When a Ga atom (bonded to 4 O; 3.84 Å from the defect) at interstitial H (charge +1; as a hydroxyl; nearest metals Zn at 2.3 Å, Ga at 2.4 Å, Zn at 2.8 Å, Ga at 3.0 Å and Ga at 3.1 Å) in amorphous ternary oxide containing gallium and zinc in a mole ratio of 2 to 1 is calculated with DFT-r2SCAN (remark: not checked against measurements; a learned potential made the glass; without the cell's charged background, about 0.2 eV higher per unit of positive charge; with the core hole its sign may differ), the initial-state Ga 1s binding-energy shift (relative to its element's mean in the defect-free film) is 0.29 eV and the initial-state Ga 1s binding-energy shift (relative to the same atom without the defect) is 0.01 eV.

We ran r2SCAN on r2SCAN+rVV10 geometries on a C atom (in C11H20O2; bonded to 4 C; one of 2 alike) of reacted 2,2,6,6-tetramethyl-3,5-heptanedione (enol) (turned into C12H23O2 (with CH3 from the slab, on Si)) on amorphous SiO₂ with surface densities of 2.1 OSi(CH3)3 and 2.1 OH per nm² (coverage 0.69 per nm²) (remark: one small patch, and a learned potential made the glass; the surface is metastable, as it has a lower form; other products may be lower) and found that its Bader charge of C (ground state) is 0.09 e, its Bader charge of C (with the core hole, counting its charge) is -0.98 e, its adsorbate's gain of Bader electrons with the core hole (which overstates the charge transfer) is 0.17 and its range of the initial-state C 1s shifts over the like atoms (highest less lowest) is 0.18 eV.

We ran HSE06 ΔSCF on a Zn atom (bonded to 4 O at 1.98 to 2.22 Å; 2.5 Å from the defect's centre; 1.2 Å into the amorphous Al2O3 from the interface) at N on O's site with added H (charge +5; spin moment 1 μB; 1.1 Å into the amorphous InGaZn4O7 from the interface) in a stack of bilayer of a-Al₂O₃ on top of a-InGaZn₄O₇ (remark: atoms' shifts narrowly missed their lab check; one small model of the interface; the mean of any spin-split line; includes a wider rearrangement of the stack; atoms move off their sites; includes this model's interface dipole) and found that its core-level Zn 2p binding-energy shift (relative to the mean line inside the amorphous InGaZn4O7 without the defect) is 2.12 eV.

When a pair made of a missing O atom and Nb on the Zr site in monoclinic ZrO₂ [P2₁/c, #14] (charge +2, spin 1/2, on the O site with 3 Zr at a mean 2.09 Å, about C1 symmetry, nucleus: O with 3 Zr at 2.07 to 2.11 Å, 3.64 Å from the atom with the most spin) is calculated with r2SCAN on HSE06 geometries (remark: in a test radical the isotropic part was over 25% off the all-electron value), the isotropic ¹⁷O hyperfine coupling a is -6.00 MHz and the axial ¹⁷O hyperfine coupling b (A∥ = a + 2b) is -1.61 MHz.

We ran DFT-r2SCAN on a Ga atom (with a share of the trapped electrons; neighbours O at 1.87, 1.90 and 1.92 Å; nearest metal Zn at 2.32 Å; 4.51 Å from the defect) at interstitial H (charge -1; as a hydroxyl; nearest metals Zn at 2.3 Å, Zn at 2.4 Å, Ga at 2.6 Å, Zn at 2.9 Å and Ga at 2.9 Å) in amorphous ternary oxide containing gallium and zinc in a mole ratio of 1 to 1 (remark: such values missed their lab check; a learned potential made the glass; metals trap two of the electrons; includes a lasting rearrangement of the glass) and found that its quadrupole coupling C_Q of ⁷¹Ga is -25.5 MHz and its field-gradient asymmetry η is 0.49.

We ran RPBE at r2SCAN's lattice on Mg on Ga's site next to O on As's site in zinc-blende GaAs [F-43m] (charge 0, Cs symmetry) and found that its mean distance from O to 2 Ga neighbours (for the defect's O, 64-site cell, one k-point) is 2.000 Å and its bond length Mg-O (at the defect, 64-site cell, one k-point) is 2.009 Å.

We ran r2SCAN on HSE06 geometries on Nb on Si's site in 4H-SiC [P63mc] (4H polytype, charge -1, spin 1, on the quasi-cubic site of Si, about C3v symmetry, nucleus: Si with 4 C at 1.85 to 1.91 Å, 3.3 Å from the atom with the most spin, mean of 3 alike) (remark: the isotropic part lacks core polarization) and found that its isotropic ²⁹Si hyperfine coupling a is -22.7 MHz and its axial ²⁹Si hyperfine coupling b (A∥ = a + 2b) is -0.74 MHz.

We ran DFT-r2SCAN on an O atom (bonded to 2 In and 2 Zn; 3.16 Å from the defect) at interstitial H (charge -1; as H on metal; nearest metals Zn at 1.6 Å, In at 2.3 Å, In at 2.6 Å, Zn at 3.7 Å and Ga at 3.7 Å) in amorphous mixed oxide of indium, gallium and zinc in the atomic proportions 3:1:1 (remark: not checked against measurements; a learned potential made the glass; usually not the lowest form at this charge; includes a lasting rearrangement of the glass; without the cell's charged background, about 0.2 eV higher per unit of positive charge; with the core hole its sign may differ) and found that its initial-state O 1s binding-energy shift (relative to its element's mean in the defect-free film) is 0.34 eV and its initial-state O 1s binding-energy shift (relative to the same atom without the defect) is -0.01 eV.

We ran RPBE//rev-vdW-DF2 on the reaction HCOOH* → COOH* + H* on Ru(0001) precovered with 4.9 C2H5 per nm² (1.02 nm² cell) (remark: not checked against measurements; the layer has a lower arrangement that the search missed; the search may have missed a lower arrangement of the layer) and found that its reaction energy (each species adsorbed separately) is -0.51 eV.

When the Sr-for-Hf substitution in a metal-insulator-metal structure of monoclinic HfO₂(010) with Mo(110) contacts and 5.6 nm⁻² of excess O (2.9 Å from the electrode's outer plane at interface 1, at a site bonded to 7 O, 9.4×10¹³ per cm²) is calculated with LAK (remark: one site in one model), the number of Bader electrons that the electrode gains from the defect is -0.90 and the Bader charge of the Sr atom is 1.57 e.

We ran DFT-r2SCAN on a pair made of Ta on the W site and N on the Se site in 2H-WSe₂ [P6₃/mmc, #194] (2H polytype, at the measured lattice, charge 0) (remark: such values missed their lab check, which had only other elements) and found that its initial-state Se 3d binding-energy shift from the perfect crystal (mean over 2 atoms 4.2 Å from the defect's centre) is -0.06 eV and its initial-state W 4f binding-energy shift from the perfect crystal (one atom 4.2 Å from the defect's centre) is -0.05 eV.

When t-PbZr₀.₅Ti₀.₅O₃(001) (space group P4mm) between Ir-terminated IrAl(001) electrodes in short circuit (16 cation planes thick, ending in (Zr,Ti)O2 below and PbO above, ordered alloy, CsCl-type IrAl strained to fit the film, abrupt single-domain model, polarized away from the top interface, at the interface that the polarization points away from) is calculated with r2SCAN+rVV10 (remark: not checked against measurements; the electrode is strained by up to 5.7%), the distance from the film's outermost cations to the electrode's first plane is 2.53 Å, the buckling of the electrode's first plane is 0.14 Å, the Bader charge of the nearer half of the electrode is 0.77 e/nm², the mean Bader charge of the film's outermost O is -1.14 e and the greatest height of the film's O beyond its outermost cations is 0.49 Å.

When the MoF₆/AlN(101̄0) adsorption system with a bare substrate (coverage 1.08 per nm², reacted: split into MoF4 (on Al and N) and 2 × F (on Al), 2 Mo-F bonds opened) is calculated with rev-vdW-DF2//r2SCAN+rVV10 (remark: not checked against measurements; other products may be lower), the reactive adsorption energy from the gas (negative if exothermic) is -6.70 eV.

When thermal ALD of Ni2Al3 on Al-terminated Ni2Al3(10-11) from Ni(tmeda)Cl2, then Al(CH3)3, then H2 (doses: 10 Pa for 2 s then 100 Pa for 10 s then 100 Pa for 10 s, with 5 s purges, tmeda: tetramethylethylenediamine) is calculated with a mean-field microkinetic model on rev-vdW-DF2 (worse than guessing on published processes) (remark: this model missed its lab check; the precursor already loosens a ligand as it lands; the model has no sink for the precursor's carbon, so any that stays limits growth; no growth of Ni2Al3, with solid C favoured; that may be false, as this functional puts deposition too far uphill; not yet steady), the net Al growth per cycle (100 °C) is 0.00 atoms/nm², the net Ni growth per cycle (100 °C) is 0.022 atoms/nm², the net Al growth per cycle (200 °C) is 0.058 atoms/nm² and the net Ni growth per cycle (200 °C) is 0.039 atoms/nm².

When N on O's site with added F near the interface of amorphous HfO2 on amorphous In2O3 (0.6 Å into the amorphous In2O3 from interface 1) is calculated with DFT-r2SCAN (remark: one site in one model; its depth differs with its charge; not checked against measurements), the binding energy (positive if bound) relative to a free F atom (charge -1 before and after) is 3.96 eV.

We ran DFT-HSE06 on a Si vacancy with 3 N in place of 3 C beside it near the interface of nitrided SiO2 on the polar faces of 4H-SiC (3.2 Å into the 4H-SiC from interface 1, the Si face, (0001), of 4H-SiC against nitrided SiO2) (remark: one site in one model) and found that its net spin moment (charge state -1) is 0.00 μB.